Computed values

zinc orthotitanate (space group Imma), Al in an interstitial position (Al$_\text{i}$)
functional: the study of a defect (r2SCAN, against HSE06's band edges, with one trapped carrier's self-interaction removed)
E$_f$(defect) at E$_F$ = (E$_V$ + E$_C$)/2 for the most favorable chemical potentials: -0.59 eV
energy to form the interstitial from its elemental reservoir at a mid-gap Fermi level: -4.18 eV

CaGe$_4$O$_9$ (space group C2)
functional: r2SCAN meta-GGA
E$_{form}$: -2.1 eV per atom